Simulation summary

PbSb2O6-type calcium metaantimonate in P-31m; DFT (r2SCAN); electron effective mass 0.42 m_e
BaSrAl4O8 in P-31m; DFT (r2SCAN); electron effective mass 0.42 m_e
C10H6CuN4NiS4 in P42/mmc; r2SCAN+rVV10; electron effective mass 20.00 m_e
BaGeTe2 in C2/c; r2SCAN+rVV10; electron effective mass 0.61 m_e
Mg4ZnO6H2 in P-3m1; r2SCAN+rVV10; electron effective mass 0.41 m_e
LuKP2S6 in P-1; DFT (r2SCAN); electron effective mass 1.60 m_e
CuDy3GeSe7 in P63; DFT (r2SCAN); electron effective mass 0.51 m_e
Sr2GaRuO6 in Fm-3m; DFT (r2SCAN); electron effective mass 1.40 m_e
Au2Cs2P2S6 in C2/m; r2SCAN+rVV10; electron effective mass 0.39 m_e
Co3YO6 in C2/m; r2SCAN+U; electron effective mass 1.30 m_e
PaEuSr2O6 in C2/m; DFT (r2SCAN); electron effective mass 12.00 m_e
Ga2CdSiO6 in C2/c; DFT (r2SCAN); electron effective mass 0.36 m_e
AgYSrTe3 in P21/m; r2SCAN+rVV10; electron effective mass 0.42 m_e
FrK2I3 in P-3m1; r2SCAN+rVV10; electron effective mass 0.36 m_e
C26H16N8O4 in P-1; r2SCAN+rVV10; electron effective mass 4.60 m_e
CdLi2GeF8 in Cmmm; DFT (r2SCAN); electron effective mass 0.64 m_e
antimony sulfide in P21/c; r2SCAN+rVV10; electron effective mass 0.96 m_e
PtNiF6 in P-31c; r2SCAN+U; electron effective mass 3.50 m_e
PtMgLa2O6 in R-3; DFT (r2SCAN); electron effective mass 1.90 m_e
NpPm2N4 in Pbam; DFT (r2SCAN); electron effective mass 1.30 m_e
Cs2TlCd2Cl7 in I4/mmm; r2SCAN+rVV10; electron effective mass 0.49 m_e
Be2MgH6 in Ibam; DFT (r2SCAN); electron effective mass 0.61 m_e
TaNpCsO6 in Imma; DFT (r2SCAN); electron effective mass 3.70 m_e
ordered Rb0.5K0.5ReO4 in C2/m; DFT (r2SCAN); electron effective mass 5.80 m_e